DFT results

formula	symmetry	method	result
CaLaNi4In2	Pmm2	DFT-r2SCAN	shear modulus 34.6 GPa; Young's modulus 90.3 GPa; Poisson ratio 0.30; density 7.16 g/cm³; hydrostatic bulk modulus 76.0 GPa; universal anisotropy index 2.3
K5TlBr6	C2/m	r2SCAN+rVV10	energy above hull 5 meV/atom; cohesive energy 3.12 eV/atom; density 3.46 g/cm³; formation energy with spin-orbit coupling -1.787 eV/atom
Cs₃SbBr₆	P4₂/m	r2SCAN + SOC	valence spin splitting 0.00 meV; valence spin splitting coefficient α 0.00 eV Å; conduction spin splitting 0.00 meV; conduction spin splitting coefficient α 0.00 eV Å
Mg-Rh-Cu-In compound MgRhCuIn	Pmmm	DFT-r2SCAN	field gradient Vzz (Mg) 1.14 ×10²¹ V/m²; field gradient's asymmetry (Mg) 0.29; quadrupole coupling size (Mg) 5.50 MHz; highest NQR line (Mg) 1.62 MHz; field gradient Vzz (Rh) -2.02 ×10²¹ V/m²; field gradient's asymmetry (Rh) 0.78